First-principles data

1. MoBiSr4H4 (Cmmm, #65): optB88-vdW (remark: doubtful: it includes the strain energy of another functional's geometry) alloy formation enthalpy from the I4/mmm parent compounds Sr2BiH2 and Sr2MoH2 -27.93 meV/atom